Calculated properties

amorphous GaZnO_x (Ga/Zn = 1/5), O atom (neighbours Ga at 1.85 Å (which has 4 O), Zn at 1.93 Å (4 O), Zn at 2.08 Å (4 O); 2.67 Å from the defect) at interstitial H (charge -1; as H on metal; nearest metals Zn at 1.6 Å, Zn at 1.7 Å, Zn at 2.8 Å, Zn at 3.1 Å and Zn at 3.2 Å) | HSE06 ΔSCF on r2SCAN geometries (remark: not checked against measurements; a learned potential made the glass; usually not the lowest form at this charge; includes a lasting rearrangement of the glass; without the cell's charged background, about 0.2 eV higher per unit of positive charge) | O 1s core-level shift (CLS) from the mean O binding energy in the pristine film -0.26 eV
a-In–Ga–Zn–O with cation ratio In:Ga:Zn = 1:2:1, O atom (of a hydroxyl; neighbours Ga at 1.88 Å (which has 4 O), Zn at 2.07 Å (4 O); H at 0.969 Å; 0.97 Å from the defect) at interstitial H (charge -1; as a hydroxyl; nearest metals Ga at 2.4 Å, Zn at 2.6 Å, In at 3.0 Å, Ga at 3.1 Å and Ga at 3.5 Å) | r2SCAN ΔSCF (remark: a learned potential made the glass; it may ionize in a larger cell; metals trap two of the electrons, and in HSE06 such forms are almost never as stable as charge +1; without the cell's charged background, about 0.2 eV higher per unit of positive charge) | O 1s core-level shift (CLS) from the mean O binding energy in the pristine film 1.83 eV
La2O3(0001) (hexagonal, hydroxylated, 10.0 OH/nm²), O atom (bonded to C; accepting 3 H bonds from O) of intact adsorbed hexafluoroacetylacetone (enol), coverage 0.83 per nm² | HSE06 ΔSCF on r2SCAN+rVV10 geometries (remark: its lab check passed, but had no case like this; one of several forms of this termination; the surface is metastable, as it has a lower form; the substrate's O line converged slowly; a bond of the surface opens; a little less sure, as it converged slowly) | ΔEB(O 1s) relative to the substrate line 2.59 eV
rutile GeO2 (P42/mnm, no. 136), germanium-site silicon adjacent to germanium-site arsenic, charge -1, atom: O with 1 Si at 1.74 Å, 1 Ge at 1.88 Å and 1 As at 2.05 Å, 1.7 Å from the defect | PBEsol ΔSCF on r2SCAN geometries (remark: such values missed their lab check) | binding-energy shift of the O 1s photoemission peak from its position in the defect-free material -0.94 eV
Al2O3 on GaN(0001), O atom (bonded to 3 Al at 1.81 to 1.88 Å; 5.4 Å from the defect's centre; 3.2 Å into the amorphous Al2O3 from the interface at the Ga face (0001) of GaN) at an O vacancy (charge 0; 1.1 Å into the amorphous Al2O3 from the interface at the Ga face (0001) of GaN) in a stack | PBEsol ΔSCF on HSE06 geometries (remark: atoms' shifts narrowly missed their lab check; one small model of the interface; the glass has partly ordered; not converged with the cell's size) | O 1s core-level shift with respect to the mean binding energy in the interior of a-Al2O3 without the defect -0.49 eV | oxygen 1s chemical shift excluding final-state screening, referred to the average photoemission line inside the amorphous Al2O3 film without the defect -0.23 eV
(-111) face of monoclinic-phase HfO2 hydroxylated to 2.3 terminal and 2.3 bridging OH nm⁻² with 2.3 coadsorbed H2O nm⁻², O atom (in C5HF6O2; bonded to C, and to Hf of the surface) of reacted hexafluoroacetylacetone (enol) (split into C5HF6O2 (on Hf) and H (on O)), coverage 0.76 per nm² | HSE06 ΔSCF on r2SCAN+rVV10 geometries (remark: not checked against measurements; other products may be lower) | O 1s CLBE shift referenced to the O bonded to C in the free Hhfac molecule -2.00 eV
nitrided 4H-SiC/SiO2 stack with (0001) and (000-1) interfaces, O atom (bonded to 2 Si at 1.61 to 1.62 Å with an angle of 136°; 2.2 Å from the defect's centre; 2.2 Å into the amorphous SiO2 from the interface at the C face (000-1) of 4H-SiC) at an O vacancy (charge 0; 3.4 Å into the amorphous SiO2 from the interface at the C face (000-1) of 4H-SiC) in a stack | HSE06 ΔSCF (remark: atoms' shifts narrowly missed their lab check; one small model of the interface) | O 1s core-level shift with respect to the mean binding energy in the interior of a-SiO2 without the defect -0.35 eV
SiO2 on Si(001) (model 3), O atom (bonded to 2 Si at 1.61 to 1.62 Å with an angle of 155°; 4.1 Å from the defect's centre; 0.3 Å into the amorphous SiO2 from the interface) at a Si vacancy with added 3 H (charge 0; spin moment 1 μB; 3.3 Å into the Si from the interface) in a stack | PBEsol ΔSCF on HSE06 geometries (remark: atoms' shifts narrowly missed their lab check; one small model of the interface; the mean of any spin-split line) | O 1s core-level shift with respect to the mean binding energy in the interior of a-SiO2 without the defect -0.96 eV
a-In–Ga–Zn–O with cation ratio In:Ga:Zn = 3:1:1, O atom (of those within 4 Å) whose 1s level changes most at an O vacancy holding one H (charge -1; with two electrons trapped on metals) | LAK ΔSCF on r2SCAN geometries (remark: not checked against measurements; a learned potential made the glass; without the cell's charged background, about 0.2 eV higher per unit of positive charge; most sites may ionize in a larger cell; some sites aren't minima in HSE06; some sites include a lasting rearrangement of the glass; most sites are probably less stable than at charge +1) | relative O 1s binding energy (O mean in the defect-free film set to zero), mean across the 3 sites with 3 In + 1 Ga coordination 0.22 eV | relative O 1s binding energy (O mean in the defect-free film set to zero), mean across the 5 sites with 3 In + 1 Zn coordination -0.41 eV | mean O 1s core-level binding-energy shift over the 3 sites bonded to 4 In (relative to the O mean in the defect-free film) -0.65 eV
amorphous GaZnO_x (Ga/Zn = 5/1), O atom (neighbours Ga at 1.84 Å (which has 4 O), Ga at 1.85 Å (5 O), Ga at 2.02 Å (4 O); 2.54 Å from the defect) at an O vacancy holding two H (charge 0; as two H on metals; the missing O was bonded to 2 Ga and 1 Zn; nearest metals Ga at 1.7 Å, Ga at 1.9 Å, Zn at 2.0 Å, Ga at 3.0 Å and Ga at 3.2 Å) | HSE06 ΔSCF on r2SCAN geometries (remark: not checked against measurements; a learned potential made the glass) | O 1s core-level shift (CLS) from the mean O binding energy in the pristine film -0.26 eV
SiO2 on (1-100)-oriented GaN, O atom (bonded to 1 Si at 1.60 Å and 1 Ga at 1.84 Å with an angle of 124°; 3.5 Å from the defect's centre; 0.7 Å into the amorphous SiO2 from the interface) at an N vacancy with added 2 H (charge 0; spin moment 1 μB; 0.3 Å into the amorphous SiO2 from the interface) in a stack | PBEsol ΔSCF on HSE06 geometries (remark: atoms' shifts narrowly missed their lab check; one small model of the interface; the mean of any spin-split line; atoms move off their sites; a lower structure may be missing) | O 1s core-level shift relative to the same atom in the defect-free structure -0.03 eV
a-SiO2 on a-InGaZnO4, O atom (bonded to 1 H at 0.97 Å and 2 In at 2.09 to 2.17 Å; bonded to the added H; 0.9 Å into the amorphous InGaZnO4 from the interface) at a Ga vacancy with added 3 H (charge 0; 3.0 Å into the amorphous InGaZnO4 from the interface) in a stack | PBEsol ΔSCF on HSE06 geometries (remark: atoms' shifts narrowly missed their lab check; one small model of the interface; includes a wider rearrangement of the stack; an unsure alignment; atoms move off their sites) | O 1s core-level shift relative to the same atom in the defect-free structure 1.23 eV | initial-state contribution to the O 1s core-level shift relative to the same atom without the defect 0.55 eV | ΔEB^final(O 1s), screening term only, vs. the same atom without the defect 0.68 eV
amorphous InGaO_x (In/Ga = 1/2), O atom (neighbours Ga at 1.85 Å (which has 4 O), In at 2.17 Å (6 O), Ga at 2.21 Å (5 O), In at 2.28 Å (6 O); 3.78 Å from the defect) at an O vacancy holding one H (charge +1; as H on metal; the missing O was bonded to 3 Ga; nearest metals Ga at 1.9 Å, Ga at 2.3 Å, Ga at 2.7 Å, Ga at 2.9 Å and Ga at 2.9 Å) | r2SCAN ΔSCF (remark: not checked against measurements; a learned potential made the glass; without the cell's charged background, about 0.2 eV higher per unit of positive charge) | O 1s core-level shift (CLS) from the mean O binding energy in the pristine film -0.13 eV
amorphous In-Zn oxide (In:Zn = 1:1), O atom (neighbours Zn at 1.89 Å (which has 3 O), Zn at 1.99 Å (4 O), Zn at 2.10 Å (6 O), In at 2.19 Å (6 O); 2.65 Å from the defect) at an O vacancy (charge 0; the missing O was bonded to 1 In and 3 Zn; nearest metals In at 1.9 Å, Zn at 2.0 Å, Zn at 2.3 Å, Zn at 2.4 Å and In at 2.9 Å) | HSE06 ΔSCF on r2SCAN geometries (remark: not checked against measurements; a learned potential made the glass; it may ionize in a larger cell) | O 1s core-level shift (CLS) from the mean O binding energy in the pristine film 0.04 eV
amorphous-phase In2O3, O atom (neighbours In at 2.10 Å (which has 5 O), In at 2.15 Å (6 O), In at 2.23 Å (6 O); 1.64 Å from the defect) at an O vacancy holding one H (charge +1; as H on metal; the missing O was bonded to 4 In; nearest metals In at 2.3 Å, In at 2.4 Å, In at 2.5 Å, In at 2.5 Å and In at 3.0 Å) | LAK ΔSCF on r2SCAN geometries (remark: not checked against measurements; a learned potential made the glass; without the cell's charged background, about 0.2 eV higher per unit of positive charge) | O 1s core-level shift (CLS) from the mean O binding energy in the pristine film -0.15 eV
bromellite (BeO), beryllium vacancy adjacent to oxygen-site fluorine, charge -1, atom: O with 3 Be at 1.54 to 1.55 Å, 1.8 Å from the defect | PBEsol ΔSCF on r2SCAN geometries (remark: such values missed their lab check) | binding-energy shift of the O 1s photoemission peak from its position in the defect-free material -2.16 eV
a-HfO2 on a-InGaZnO4, O atom (bonded to 1 Ga at 1.91 Å, 2 Zn at 2.02 to 2.16 Å and 1 Sn at 2.15 Å; bonded to the added Sn; 1.7 Å into the amorphous InGaZnO4 from the interface) at Sn on Ga's site (charge +1; 3.3 Å into the amorphous InGaZnO4 from the interface) in a stack | PBEsol ΔSCF on HSE06 geometries (remark: atoms' shifts narrowly missed their lab check; one small model of the interface; includes a wider rearrangement of the stack) | O 1s core-level shift with respect to the mean binding energy in the interior of a-InGaZnO4 without the defect 0.33 eV | oxygen 1s chemical shift excluding final-state screening, referred to the average photoemission line inside the amorphous InGaZnO4 film without the defect 0.37 eV | final-state contribution to the O 1s core-level shift relative to the mean line inside defect-free amorphous InGaZnO4 -0.04 eV
amorphous GaZnO_x (Ga/Zn = 2/1), O atom (neighbours Ga at 1.84 Å (which has 4 O), Ga at 1.89 Å (3 O), Zn at 2.05 Å (4 O); 2.44 Å from the defect) at an O vacancy (charge 0; the missing O was bonded to 2 Ga and 1 Zn; nearest metals Ga at 1.4 Å, Ga at 1.7 Å, Zn at 2.1 Å, Ga at 3.5 Å and Ga at 3.8 Å) | r2SCAN ΔSCF (remark: not checked against measurements; a learned potential made the glass) | O 1s core-level shift (CLS) from the mean O binding energy in the pristine film -0.31 eV
amorphous Ga-Zn oxide (Ga:Zn = 1:1), O atom (neighbours Ga at 1.84 Å (which has 4 O), Ga at 1.89 Å (4 O), Zn at 2.03 Å (4 O)), defect-free, quenched sample 8 | LAK ΔSCF on r2SCAN geometries (remark: not checked against measurements; a learned potential made the glass) | O 1s core-level shift (CLS) from the mean O binding energy in the pristine film 0.32 eV
amorphous-phase Ga2O3, O atom (neighbours Ga at 1.83 Å (which has 4 O), Ga at 1.88 Å (5 O), Ga at 2.03 Å (5 O)), defect-free, quenched sample 5 | LAK ΔSCF on r2SCAN geometries (remark: not checked against measurements; a learned potential made the glass) | O 1s core-level shift (CLS) from the mean O binding energy in the pristine film -0.22 eV
a-In–Ga–Zn–O with cation ratio In:Ga:Zn = 5:1:6, O atom (neighbours Ga at 1.85 Å (which has 4 O), Zn at 1.94 Å (4 O), In at 2.14 Å (6 O)), defect-free, quenched sample 7 | r2SCAN ΔSCF (remark: not checked against measurements; a learned potential made the glass) | O 1s core-level shift (CLS) from the mean O binding energy in the pristine film 0.12 eV
HfO2/SiO2 on Si(001), O atom (bonded to 1 Si at 1.69 Å and 3 Hf at 2.31 to 2.53 Å; 4.6 Å from the defect's centre; 1.1 Å into the amorphous HfO2 from the SiO2/HfO2 interface nearest the channel's upper face) at an O vacancy (charge +2; 0.1 Å into the amorphous SiO2 from the SiO2/HfO2 interface nearest the channel's upper face) in a stack | HSE06 ΔSCF (remark: atoms' shifts narrowly missed their lab check; one small model of the interface; includes a wider rearrangement of the stack; a final state kept from drawing electrons into an empty level; includes this model's interface dipole) | shift in the oxygen 1s binding energy from its average in the interior of the amorphous SiO2 on the channel's upper face in the structure without the defect 0.13 eV
a-HfO2 on a-SiO2, O atom (bonded to 3 Hf at 2.01 to 2.10 Å; 3.1 Å from the defect's centre; 2.7 Å into the amorphous HfO2 from the interface) at an O vacancy with added 2 H (charge -2; 1.1 Å into the amorphous HfO2 from the interface) in a stack | r2SCAN ΔSCF on HSE06 geometries (remark: atoms' shifts narrowly missed their lab check; one small model of the interface) | O 1s core-level shift relative to the same atom in the defect-free structure -0.76 eV
HfZrO4 (Pc), Ga on Hf's site next to La on Hf's site, polar orthorhombic phase, Hf and Zr in alternate (001) planes, charge -2, atom: O with 2 Zr at 2.02 to 2.21 Å and 1 Hf at 2.06 Å, 2.9 Å from the defect | r2SCAN ΔSCF (remark: such values missed their lab check) | ΔEB(O 1s) relative to the same site in the perfect lattice -1.09 eV | O 1s core-level shift with respect to the site-averaged pristine bulk value -0.86 eV | O 1s BE shift due to initial-state effects, relative to the same lattice site in the pristine bulk -1.02 eV | final-state relaxation contribution to the O 1s BE shift from the perfect-lattice value at the same site -0.07 eV
amorphous Si3N4 with 4.3 F and 4.3 NH per nm², O atom (in O2; bonded to O, and to N of the surface) of reacted O2 (split into O (on N) and O (on Si)), coverage 0.86 per nm² | HSE06 ΔSCF on r2SCAN+rVV10 geometries (remark: not checked against measurements; one small patch, and a learned potential made the glass; the surface is metastable, as it has a lower form; other products may be lower; less sure, as electrons probably drifted into a level that the hole pulls down) | O 1s CLS relative to O coordinated to 2 H in an isolated H2O molecule -0.87 eV
fluorinated bixbyite Y2O3(111) with a bridging fluorine density of 3.1 × 10¹⁴ cm⁻², O atom (in ClMoO2; bonded to Mo) of reacted MoO2Cl2 (split into ClMoO2 (on O and Y) and Cl (on Y)), coverage 0.52 per nm² | PBEsol ΔSCF on r2SCAN+rVV10 geometries (remark: not checked against measurements; other products may be lower; less sure, as electrons probably drifted into a level that the hole pulls down) | O 1s binding energy shift relative to O bonded to Mo in gas-phase MoO2Cl2 -2.14 eV
InGaZnO4 (amorphous, quench rate = 3 K/ps), O atom (neighbours In at 2.03 Å (which has 5 O), In at 2.13 Å (5 O), In at 2.20 Å (6 O); 2.76 Å from the defect) at an O vacancy (charge +2; the missing O was bonded to 1 In and 1 Ga; nearest metals In at 2.3 Å, Zn at 2.9 Å, Ga at 3.1 Å, In at 3.2 Å and In at 3.3 Å) | LAK ΔSCF on r2SCAN geometries (remark: not checked against measurements; a learned potential made the glass; includes a lasting rearrangement of the glass; without the cell's charged background, about 0.2 eV higher per unit of positive charge) | O 1s core-level shift (CLS) from the mean O binding energy in the pristine film -0.13 eV
a-HfO2 on a-In3GaZn2O8, O atom (bonded to 3 Hf at 2.00 to 2.10 Å; 2.3 Å from the defect's centre; 3.2 Å into the amorphous HfO2 from the interface) at an O vacancy (charge +2; 5.5 Å into the amorphous HfO2 from the interface) in a stack | r2SCAN ΔSCF on HSE06 geometries (remark: atoms' shifts narrowly missed their lab check; one small model of the interface; includes a wider rearrangement of the stack; atoms move off their sites; not converged with the cell's size) | O 1s core-level shift with respect to the mean binding energy in the interior of a-HfO2 without the defect 0.29 eV
zircon (ZrSiO4), silicon vacancy adjacent to silicon-site phosphorus, charge -3, atom: O with 1 P at 1.55 Å and 2 Zr at 2.20 to 2.39 Å, 1.5 Å from the defect | HSE06 ΔSCF on r2SCAN geometries (remark: such values missed their lab check) | binding-energy shift of the O 1s photoemission peak from its position in the defect-free material 0.40 eV
amorphous InGaO_x (In/Ga = 1/5), O atom (neighbours Ga at 1.83 Å (which has 4 O), Ga at 1.86 Å (4 O), In at 2.15 Å (6 O)), defect-free, quenched sample 6 | r2SCAN ΔSCF (remark: not checked against measurements; a learned potential made the glass) | O 1s core-level shift (CLS) from the mean O binding energy in the pristine film 0.21 eV
α-Al2O3 (R-3c, no. 167), aluminum-site hafnium adjacent to aluminum-site gallium, charge -1, atom: O with 2 Al at 1.77 to 1.78 Å and 1 Hf at 2.03 Å, 2.0 Å from the defect | HSE06 ΔSCF on r2SCAN geometries (remark: such values missed their lab check) | binding-energy shift of the O 1s photoemission peak from its position in the defect-free material -1.61 eV
amorphous In-Zn oxide (In:Zn = 5:1), O atom (neighbours Zn at 1.86 Å (which has 4 O), In at 2.03 Å (5 O), In at 2.12 Å (5 O); 2.11 Å from the defect) at an O vacancy (charge +2; the missing O was bonded to 3 In; nearest metals In at 2.1 Å, In at 2.1 Å, In at 2.7 Å, Zn at 3.0 Å and In at 3.8 Å) | HSE06 ΔSCF on r2SCAN geometries (remark: not checked against measurements; a learned potential made the glass; without the cell's charged background, about 0.2 eV higher per unit of positive charge) | O 1s core-level shift (CLS) from the mean O binding energy in the pristine film 0.64 eV